Cd2Sc (P6222, No. 180) / DFT (r2SCAN) / calculated band gap 0.00 eV
C2Ga5GeTa10 (P1, No. 1) / r2SCAN, intrinsic part, bands filled at 300 K / r²SCAN intrinsic SHC for a spin current polarized along its flow direction 257 ħ/e S/cm / r2SCAN SHC -765 ħ/e S/cm
B6Ni12Pr (Cmc21, No. 36) / DFT (r2SCAN) / ratio of the second-largest to the largest principal plasma energy 0.75 / solar absorptance α_s (flat surface) 41 % / luminous transmittance in daylight (10 nm film) 28 % / −ε′/ε″ (633 nm) 0.24 / reflectance (633 nm) 58 % / reflectance contrast between polarisations at 633 nm 3 points
As2Cl5 (P-1, No. 2) / G0W0 with the Bethe-Salpeter equation (from r2SCAN) / calculated optical energy gap from BSE on top of G0W0 2.46 eV / lowest zero-momentum exciton energy E_X (G0W0/BSE) 2.49 eV / calculated E_b of the optical-gap exciton 1.71 eV
AgCs2Rb (P21/m, No. 11), (10-2) face / DFT (r2SCAN) (remark: perhaps lowered by a distortion) / E_surf 0.08 J m⁻²
Pd6ScTi (Fm-3m, No. 225) / DFT (r2SCAN) / modulus of rigidity (G) 82 GPa / E-modulus 213 GPa
Al11NO15 (P1, No. 1) / r2SCAN+rVV10 / net spin moment 0.00 μB per atom
BaIn2Te4 (Cccm, No. 66), (131) face / r2SCAN+rVV10 / E_surf 0.41 J m⁻²
IrLaNdO6Rh (Cm, No. 8), (201) face / DFT (r2SCAN) (remark: may be polar) / E_surf 1.66 J m⁻²
BiCuTe2 (P3m1, No. 156) / hybrid DFT (HSE06) (remark: without spin-orbit coupling) / calculated band gap 1.06 eV
AgAlCuSe4Zn (I-4, No. 82) / r2SCAN+rVV10 / reflectance contrast between polarisations at 1064 nm 22 points
C2NbTi (P4/mmm, No. 123) / anisotropic Eliashberg theory in r2SCAN / anisotropic Eliashberg T_c (r2SCAN) 5.5 K
AlCl3 (I4132, No. 214), (100) face / DFT (r2SCAN) / E_surf 0.12 J m⁻²
MoNTi2Zr3 (Fd-3m, No. 227) / DFT (r2SCAN) / formation enthalpy -0.62 eV per atom
BaCaS4SeSnSr2 (P1, No. 1) / r2SCAN+rVV10 / V/N 27.7 A^3/atom
C3Nb3Si (P63/mmc, No. 194) / DFT (PBEsol) / B_0 268 GPa